Calculated properties

Within DFT-LDA, BiIn$_{5}$Ag$_{2}$Ni$_{2}$ (P3m1) (P = 0.5 GPa) is found to have an average DOS within approximately ±0.2 eV of the Fermi level of 0.458 states/eV per atom.